Formula	Space group	System	Functional	Remark	Result
orthorhombic Ga5N3SeS2	Pmm2, No. 25	-	PET-OMAD-S (machine-learned potential)	-	bulk modulus 98 GPa
trigonal KMgSbCl6	P312, No. 149	(11-20) slab, film 13.4 angstroms in thickness	HSE06	-	calculated minimum direct band gap 4.315 eV
monoclinic Ti3Nb3Ta2C6	Pm, No. 6	-	r2SCAN	-	calculated density 8.393 g cm⁻³; mean nearest-neighbor separation 2.135 angstrom; a-axis lattice constant 6.180 angstrom; unit cell dimension b 4.418 angstrom; unit-cell edge length c 6.204 angstrom; lattice parameter β (conventional cell) 90.35 degrees
tetragonal TiAlIr2Co8	P-4m2, No. 115	-	SevenNet-0 (machine-learned potential)	-	volume per atom 12.1 A^3/atom
orthorhombic MgZrSc5Sn	Amm2, No. 38	-	PBEsol	-	volume per atom 22.3 A^3/atom
NiZnGa	P42/mmc	neutral Ni vacancy, 24-atom cell	r2SCAN	-	density of states N(E) averaged over approximately EF ± 0.4 eV 0.344 states/eV per atom
orthorhombic Y2ScIrGa3Sn2	Amm2, No. 38	-	r2SCAN	-	bulk modulus 85 GPa
triclinic Na3Cu3P2Se8	P1, No. 1	-	r2SCAN	-	electron effective mass m* 0.24 m_0
orthorhombic TiRh3In2	Cmmm, No. 65	-	PBEsol	-	density of states N(E) averaged over approximately EF ± 0.4 eV 0.486 states/eV per atom
VNi5	Cmmm	-	HSE06	-	density of states N(E) averaged over approximately EF ± 0.2 eV 0.557 states/eV per atom
monoclinic Mg2Cd5S5Se2	Cm, No. 8	substitutional Cl impurity at the S site (site 5 of 5), 20% Cl substitution	r2SCAN	-	calculated max. energy gap near EF 1.202 eV; calculated energy gap between occupied and unoccupied states 0.000 eV
cubic ScTiMn4	F-43m, No. 216	neutral Sc antisite on the Ti site, 24 atoms per supercell	r2SCAN	doubtful	mean outward relaxation of the nearest neighbours around the defect 0.018 angstrom; max. displacement of host atoms 0.022 angstrom
orthorhombic Mo12IrNiAl2	Pmm2, No. 25	neutral Al vacancy (site 1 of 2), 32-atom simulation cell, with respect to the elemental phases	r²SCAN+SOC	doubtful: it includes the strain energy of another functional's geometry	formation enthalpy 3.98 eV
tetragonal Cs2IBr3F2	I4mm, No. 107	-	LDA	-	hole conductivity effective mass (directional harmonic mean) 1.573 m_0; enthalpy of mixing ΔH_mix from the P4/mmm end members CsI2F and CsBr2F -15.16 meV/atom
M-type lutetium orthotantalate	-	substitutional Te impurity at the Lu site, 1/4 substitution	r²SCAN+D3(BJ)	-	total spin moment ms of the cell 1 μ_B; maximum local spin moment 0.207 μ_B
trigonal Be3CdZn2Te6	P3m1, No. 156	substitutional As impurity at the Te site (site 2 of 6), 1/24 substitution	PBEsol	-	substitutional energy 0.78 eV